Simulation summary

## Zn$_3$Au$_2$Cu$_7$ (P321, trigonal)
PBEsol results
remark: doubtful: it includes the strain energy of another functional's geometry
ΔH$_f$: -0.04 eV/atom

## Sn$_2$S$_3$Se (Imm2, orthorhombic)
PW91 results
remark: doubtful: it includes the strain energy of another functional's geometry
ΔH$_f$: -0.38 eV/atom

## Sc$_2$AgNaTeSe$_3$ (Pmmm, orthorhombic)
PBEsol results
ΔH$_f$: -1.07 eV/atom

## RuCoPt3Al5 (Amm2)
PBEsol results
remark: doubtful: it includes the strain energy of another functional's geometry
ΔH$_f$: -0.83 eV/atom

## galena (PbS) (Fm-3m)
PET-OMat-S (machine-learned potential) results
ΔH$_f$: -0.55 eV/atom
measured: formation enthalpy = -24 kcal/mol, or -0.52 eV/atom (galena, 298 K)

## NbTa$_2$HfC$_4$ (C2/m, monoclinic)
PET-OMat-S (machine-learned potential) results
ΔH$_f$: -0.73 eV/atom

## SnO2 (P3221)
SevenNet-0 (machine-learned potential) results
ΔH$_f$: -1.37 eV/atom
measured: SnO2 (tetragonal, P42/mnm): formation enthalpy = -580.7 kJ/mol (298 K)

## Al2SeS (R3m), sheet, 1 layer
PET-MAD-S 1.6 (machine-learned potential) results
remark: doubtful: it includes the strain energy of another functional's geometry
ΔH$_f$: -0.91 eV/atom